Simulation summary

HSE06 predicts that hafnium-site boron (B_Hf) in m-hafnium oxide (charge +1, spin 1, about C1 symmetry, nucleus: Hf with 7 O at 2.03 to 2.20 Å, 4.39 Å from the atom with the most spin) (remark: a lower, rearranged state exists; the isotropic part lacks core polarization) has an isotropic ¹⁷⁷Hf hyperfine coupling a of -11.9 MHz and an axial ¹⁷⁷Hf hyperfine coupling b (A∥ = a + 2b) of -0.37 MHz.
HSE06 gives an oxygen–oxygen defect pair (O_i–O_i) in ordered Hf0.5Zr0.5O2 in #7 (polar orthorhombic phase, Hf and Zr in alternate (001) planes, charge +1, spin 1/2, about C1 symmetry, nucleus: Hf with 8 O at 2.05 to 2.36 Å, 2.19 Å from the atom with the most spin) (remark: this charge is never the stable one; the isotropic part lacks core polarization) an isotropic ¹⁷⁷Hf hyperfine coupling a of -9.04 MHz and an axial ¹⁷⁷Hf hyperfine coupling b (A∥ = a + 2b) of -0.34 MHz.